Calculated properties

gaseous MoOCl(NEt2), name: chloro(diethylamido)oxomolybdenum by ωB97M-V//ωB97X-D3(BJ) (remark: a ground state's spin is unsure; spin-contaminated) => Mo 4d AO contribution to the ionized MO (vertical ionization) 42 %, N 2p AO contribution to the ionized MO (vertical ionization) 30 %, O 2p AO contribution to the ionized MO (vertical ionization) 8 %, H 1s AO contribution to the ionized MO (vertical ionization) 7 %, Cl 3p AO contribution to the ionized MO (vertical ionization) 5 %, r<sub>rms</sub> (ionized orbital, vertical ionization) 1.9 Å
amorphous InGaZnO4, In atom (bonded to 5 O; to 6 O without the defect; 2.41 Å from the defect) at an O vacancy holding two H (charge +2; as one H on metal and a hydroxyl; the missing O was bonded to 3 In and 1 Zn; nearest metals In at 2.0 Å, In at 2.3 Å, In at 2.4 Å, Zn at 2.4 Å and Zn at 3.0 Å) by DFT-r2SCAN (remark: such values missed their lab check, which had only other elements; a learned potential made the glass) => ¹¹⁵In nuclear quadrupole coupling constant (C_Q) -127 MHz, EFG tensor asymmetry 0.85
wurtzite GaN, Co<sub>Ga</sub> center, charge 0, spin 2, about Cs symmetry, nucleus: Ga with 4 N at 1.94 to 1.95 Å, 3.18 Å from the atom with the most spin, mean of 2 alike, the lower in isotropic coupling's size of 2 such by DD-PBE0 on HSE06 geometries => ⁶⁹Ga quadrupole coupling constant 1.56 MHz, net spin within the atom's Voronoi cell 0.007 electrons
gaseous SnEt2Cl2, name: dichlorodiethyltin by ωB97X-D3(BJ) => Hirshfeld charge on Sn 0.53 e, Hirshfeld charge q(Et) of each ethyl ligand -0.04 e, partial charge per Cl atom (Hirshfeld) -0.23 e
rhombohedral NbLiO<sub>3</sub> (space group R3c), B<sub>Li</sub> center by DFT-HSE06 => spectral width of the emission at T = 300 K (h⁺ capture, initial q = +1) 0.69 eV
zinc blende Al0.75Sc0.25N with La on 12.5% of the cation sites, stress-free, one quasi-random Al30Sc12La6N48 cell by HSE06 on r2SCAN+rVV10 geometries (remark: not checked against measurements) => relative energy with respect to the wurtzite phase 94.9 meV per formula unit
amorphous Ga2O3, O atom (bonded to 3 Ga; 2.41 Å from the defect) at interstitial H (charge -1; as H on metal; nearest metals Ga at 1.6 Å, Ga at 2.0 Å, Ga at 2.7 Å, Ga at 2.8 Å and Ga at 3.2 Å) by DFT-r2SCAN (remark: not checked against measurements; a learned potential made the glass; usually not the lowest form at this charge; without the cell's charged background, about 0.2 eV higher per unit of positive charge; with the core hole its sign may differ) => initial-state O 1s core-level binding energy shift relative to the O average in the defect-free film -0.03 eV, initial-state oxygen 1s core-electron binding energy minus that of the same atom without the defect -0.29 eV
solid Zr(C7H7)2Cl2 (C7H7 has SMILES C=Cc1cc[cH-]c1), molecular solid crystallizing in C2/c, primitive cell containing 2 formula units by r2SCAN-D4//rev-vdW-DF2 (remark: the same calculation in rev-vdW-DF2 missed its lab check on differences between like compounds) => sublimation energy excluding zero-point and thermal contributions 117.2 kJ mol⁻¹, enthalpy of sublimation at 298 K 112.6 kJ mol⁻¹, D4 vdW part of the vibrationless sublimation energy 64.8 kJ mol⁻¹
SiO2 on 4H-SiC(11-20), O atom (bonded to 2 Si at 1.62 to 1.63 Å with an angle of 139°; 3.2 Å from the defect's centre; 3.5 Å into the amorphous SiO2 from the interface) at interstitial C (charge -1; spin moment 1 μB; 4.5 Å into the amorphous SiO2 from the interface) in a stack by PBEsol ΔSCF on HSE06 geometries (remark: atoms' shifts narrowly missed their lab check; one small model of the interface) => O 1s initial-state shift referenced to the same atom without the defect -0.28 eV, ΔE<sub>B</sub>^final(O 1s), screening term only, vs. the same atom without the defect -0.03 eV
the gas-phase dissociative ionization e⁻ + AlMe3(C2H4) → AlMe2(C2H4)⁺ + CH3 + 2 e⁻ by ωB97M-V//ωB97X-D3(BJ) (remark: not checked against measurements) => 0 K thermochemical limit for the reaction 8.92 eV
dissociative electron ionisation of an isolated TiHF<sub>3</sub> molecule giving neutral TiHF<sub>2</sub>, F⁺ and 2 outgoing electrons by ωB97M-V//ωB97X-D3(BJ) (remark: not checked against measurements) => 0 K thermochemical limit for the reaction 23.24 eV
1,2,4-triazole adsorbed on amorphous Si3N4 with 4.3 NH2 and 4.3 NH per nm², coverage 0.86 per nm², intact by r2SCAN+rVV10 (remark: one small patch, and a learned potential made the glass; the surface is metastable, as it has a lower form) => adsorbate net charge from Bader analysis -0.04 e, ΔE<sub>vac</sub> on adsorption 0.39 eV
Zn replacing one Sn atom in isolated 1L puckered SnS by dielectric-dependent range-separated hybrid r2SCAN (remark: depends on the cell's size; one charge is never the lowest in HSE06 (negative U); an unsure charge correction; such values missed their lab check) => (+2/+1) defect level above the top of the valence band 0.64 eV, (+2/+1) defect level below the bottom of the conduction band 2.45 eV, CTL (+2/+1) w.r.t. vacuum -5.04 eV
CH<sub>3</sub>C(CH<sub>2</sub>)O(ads) → CH<sub>3</sub>CO(ads) + CH<sub>2</sub>(ads) on Cu(111) by harmonic transition-state theory on rev-vdW-DF2 (remark: this method missed its lab check on barriers) => log10 k<sub>fwd</sub> (s⁻¹) at 200 °C -3.1, log10 k<sub>fwd</sub> (s⁻¹) at 300 °C -0.3, log10 k<sub>fwd</sub> (s⁻¹) at 400 °C 1.7, log10 of the reverse rate constant in s⁻¹ at 300 °C, per site at unit coverages 10.9
the gas-phase dissociation WOCl4(SMe2) → WCl4(SMe2) + O by r2SCAN-D4//ωB97X-D3(BJ) (remark: not checked against measurements) => bond strength (BDE, 0 K) 5.99 eV
4H-SiC, O<sub>C</sub>–H<sub>i</sub>, 4H, q = +1, C1 defect symmetry by PBEsol at r2SCAN's lattice (remark: the structure may be metastable in r2SCAN) => defect bond length d_H-Si (shortest) 1.529 Å, average distance between the defect O atom and 2 neighboring Si atoms 1.775 Å
system of two uncharged Kr atoms in free space, unrestricted formalism, lowest electronic state obtained by scalar-relativistic r2SCAN => net number of unpaired electrons at 2.4 Å 0.00, net number of unpaired electrons at 2.6 Å 0.00, net number of unpaired electrons at 2.8 Å 0.00, net number of unpaired electrons at 3 Å 0.00, net number of unpaired electrons at 3.25 Å 0.00, net number of unpaired electrons at 3.5 Å 0.00
single gas-phase pair of neutral Ne and As atoms, lowest state found, impact parameter b = 0, vs. E<sub>cm</sub> by scalar-relativistic ωB97M-V (remark: not checked against measurements) => classical turning point at 1 eV 2.193 Å, classical turning point at 3 eV 1.788 Å, classical turning point at 10 eV 1.378 Å, classical turning point at 30 eV 1.114 Å, classical turning point at 100 eV 0.868 Å, classical turning point at 300 eV 0.654 Å
SnO2 (P42/mnm) with P on 4.17% of the Sn sites (1.1×10²¹ cm⁻³), periodic array of neutral dopants, at the undoped r2SCAN lattice, no spin-orbit coupling by LAK on r2SCAN geometries (remark: not checked against measurements) => Ω<sub>cell</sub> × rms electron–dopant matrix element M<sub>kk</sub>′ for k and k′ 0.65 Å⁻¹ apart at 1.50 eV from the band edge 6 eV Å³
HF adsorbed on Al-terminated RuAl(100) by rev-vdW-DF2 (remark: this method missed its lab check on binding energies; some starts fell apart, so it may be short-lived) => ΔG<sub>ads</sub> (harmonic approximation, 200 °C, 10 Pa) 0.63 eV, ΔG<sub>ads</sub> (harmonic approximation, 300 °C, 10 Pa) 0.82 eV, ΔG<sub>ads</sub> (harmonic approximation, 400 °C, 10 Pa) 1.01 eV
amorphous In-Ga-O with In:Ga = 1:1, O atom (neighbours Ga at 1.84 Å (which has 5 O), In at 2.10 Å (5 O), In at 2.14 Å (6 O)), non-defective cell, melt-quench realization 2, spectrum broadened by 1 eV, photon energies calibrated using the experimental ZnO peak by LAK with a full core hole on r2SCAN geometries (remark: not checked against measurements; a learned potential made the glass) => σ<sub>peak</sub> (O K-edge absorption, 1st of 2 peaks) 1.24 Mb, absolute height of the 2nd of 2 peaks in the oxygen K-edge absorption spectrum 0.83 Mb
HfZrO4 (space group Pc), W on Hf's site, net spin 2 μB at charge -2 and 1 μB at charge -3 by DD-r2SCAN (remark: one charge is never the lowest (negative U); the host also self-traps holes; such values missed their lab check) => vertical photoluminescence energy for hole capture at charge -3 4.17 eV
gas-phase dissociation Ru(CO)3(PMe3)⁻ → Ru(CO)3⁻ + PMe3 by ωB97M-V//ωB97X-D3(BJ) (remark: not checked against measurements) => reaction energy for dissociation at 0 K 1.59 eV
reaction CoH(PF3)4(g) + 2 SiHCl3(g) → CoSi(s) + SiCl4(g) + 4 PF3(g) + 1/2 H2(g) + 2 HCl(g) by ωB97M-V with measured sublimation enthalpies and rev-vdW-DF2's formation energy of the solid (remark: this method missed its lab check) => Δ<sub>r</sub>H(298 K) 1.12 eV